Calculated properties

| Formula | Symmetry | Case | Theory | Remark | Result |
|---|---|---|---|---|---|
| Ru<sub>3</sub>Ni | P-6m2, #187 | Cu-on-Ni substitution (CuNi), 1 of 9 replaced | BEEF-vdW | doubtful: it includes the strain energy of another functional's geometry | substitution energy 0.2 eV |
| Cs<sub>2</sub>AuBi | Cmcm, #63 | neutral Cs vacancy (VCs), cell size N<sub>atoms</sub> = 32 | GGA-PBEsol | - | theoretical widest gap near the Fermi level 0.915 eV; theoretical gap between filled and empty levels 0.000 eV |
| (100) TiNi<sub>2</sub>Cu surface | Pmmn, #59 | thickness t = 6.3 Å | GGA-PBEsol | - | density of states within about 0.2 eV of the Fermi level 0.424 states/eV per atom |
| W2Cr | Cmcm | (001) surface, 8.7 Å film | DFT-LDA | - | density of states within about 0.2 eV of the Fermi level 0.972 states/eV per atom |
| In6P2As3Sb | P1 | Se substituting for P (site 1 of 2), 1 in 4 | r²SCAN | - | lattice constant a 4.379 Å; lattice constant b 7.550 Å; lattice constant c 11.49 Å; mean distance from the doped site to its 4 nearest neighbours 2.780 Å; change in volume per atom 2.344 % |
| (0001) Pd<sub>3</sub>Ag surface | P6<sub>3</sub>/mmc, #194 | thickness t = 4.6 Å | GGA-PBEsol | - | surface energy 1.4 J/m2 |
| (001) Ba<sub>3</sub>Si<sub>2</sub>As<sub>4</sub> surface | C2/c, #15 | thickness t = 12.9 Å | HSE | - | electron affinity 2.7 eV |
| Sn2BiSbSe5 | Cm | neutral Se vacancy (site 4 of 5), 36-atom cell, from the pure elements | r²SCAN | - | formation energy 1.6 eV |
| (101) Mg<sub>3</sub>Au<sub>2</sub>In surface | P4/mmm, #123 | thickness t = 9.5 Å | GGA-PBEsol | doubtful | density of states within about 0.2 eV of the Fermi level 0.343 states/eV per atom |
| delafossite KCeS<sub>2</sub> | - | Ba-on-Ce substitution (BaCe), 1 of 7 replaced | PBEsol+SOC | doubtful: the moment doesn't fit the electron count, so bands are partly filled on this k-mesh | net spin moment of the cell 4.643 μB; largest spin moment on one atom 0.753 μB; largest orbital moment on one atom, in size 0.723 μB |
| Si<sub>5</sub>C<sub>3</sub> | P3m1, #156 | neutral Li interstitial defect (Li<sub>i</sub>), cell size N<sub>atoms</sub> = 32 | r²SCAN | - | density of states within about 0.4 eV of the Fermi level 0.124 states/eV per atom |
| La3GaO | C2/m | - | HSE | - | theoretical band gap 0.0 eV |
| (100) RhCoP surface | P4/nmm, #129 | thickness t = 14.0 Å | r²SCAN | - | density of states within about 0.2 eV of the Fermi level 0.840 states/eV per atom |
| Li4Al3GaSe8 | I-4m2 | - | GGA-PBEsol | - | energy of mixing from LiGaSe2 and LiAlSe2 in the P-4m2 structure 0.484 meV/atom |
| Sn<sub>2</sub>Si<sub>3</sub> | Cm, #8 | neutral H interstitial defect (H<sub>i</sub>), in the silicon-rich limit, using a cell of 30 atoms | GGA-PBEsol | - | formation energy 0.9 eV |
| Cd7ZnSe5Te3 | Pm | neutral Te interstitial, 32-atom cell, from the pure elements | r²SCAN | - | formation energy 2.0 eV |